{"formula": "VPt on top of c-BN(110)", "xc": "r2SCAN with HSE06 band edges", "remark": "this method failed its lab check", "Schottky barrier height for electrons [eV]": 3.16, "Schottky barrier height for holes [eV]": 2.62}
{"formula": "R-3m RbNdS2(10-14) on Pm-3m PbTiO3(100)", "xc": "r2SCAN+rVV10", "ideal work of separation (W_sep) [J/m^2]": 0.82, "minimum interfacial distance [Å]": 2.41, "interface dipole potential [eV]": -0.40}
{"formula": "magnesium germanium arsenide", "sg": "I-42d, #122", "xc": "r²SCAN", "remark": "a coarse k-mesh leaves it low", "relative permittivity (electronic part)": 9.4}
{"formula": "cubic YSe(100) on a rhombohedral InSe(0001) substrate", "xc": "r2SCAN+rVV10", "remark": "this method failed a lab check: work of separation", "ideal work of separation (W_sep) [J/m^2]": 0.62}
{"formula": "Ge/Si(001) heterojunction with H incorporated interstitially at the interface", "case": "1.69×10¹⁴ per cm²", "xc": "r²SCAN", "segregation energy relative to bulk silicon [eV]": -0.02, "segregation energy relative to bulk germanium [eV]": -0.25, "E(impurity in Ge) − E(impurity in Si) [eV]": 0.23}
{"formula": "cubic RhSi(100)/β-TeO3(10-11) interface", "xc": "r2SCAN+rVV10 with HSE06 band edges", "remark": "this method failed a lab check: a barrier's change between two metals on one substrate", "Schottky barrier height for electrons [eV]": -0.31, "Schottky barrier height for holes [eV]": 3.46}
{"formula": "hexagonal SrAg5(10-10)/delafossite CuCrO2(1-102) interface", "xc": "r2SCAN+rVV10 with HSE06 band edges", "remark": "this method failed a lab check: a barrier's change between two metals on one substrate", "Schottky barrier height for electrons [eV]": 1.60, "Schottky barrier height for holes [eV]": 1.66}
{"formula": "VIr3 on top of AlGaN2(10-10)", "xc": "r²SCAN", "interface energy E_int [J/m^2]": 2.35}